DFT results

1. FeNi3Si2 in Amm2: DFT (PBE) (remark: doubtful: it includes the strain energy of another functional's geometry) energy of mixing from Fe2Si and Ni2Si in the I4/mmm structure 53.27 meV/atom
2. NiFeSi in Cmcm, No. 63: r2SCAN meta-GGA (remark: not the ground state; doubtful: it includes the strain energy of another functional's geometry) energy of mixing from Fe2Si and Ni2Si in the I4/mmm structure -2.094 meV/atom